First-principles data

Formula; Space group; Method; Debye temperature from elastic constants [K]
Sn2YMg; I4/mmm; DFT (PBEsol); 274.2
GaCuPdBa; R3m; DFT (PBEsol); 207.9